formula & space group & system & method & remark & result & observed \\
\hline
MnSnGe & #129 & - & DFT-PBE & not the ground state & cell length a 4.309 Å; length of lattice vector c 6.080 Å; calculated density 7.244 g/cm^3; average nearest-neighbor distance 2.665 Å; shortest nearest-neighbor distance 2.614 Å & - \\
MgZn2O3 & R3 & In substituting for Zn (site 2 of 2), 1 in 8 & DFT-r2SCAN & - & cell length a 5.705 Å; length of lattice vector c 15.68 Å; mean distance between the dopant and its 4 nearest neighbours 2.117 Å; change in average atomic volume 3.623 % & - \\
B2 TiRu & Pm-3m & - & DFT-r2SCAN & - & cell length a 3.070 Å & a = 3.067 Å (B2) \\
Hf3Ge3N8 & R3 & C substituting for N (next to 3 Hf), 12.5% C & DFT-PBE & - & cell length a 10.32 Å; length of lattice vector c 6.340 Å; mean distance between the dopant and its 3 nearest neighbours 2.069 Å; change in average atomic volume 2.207 % & - \\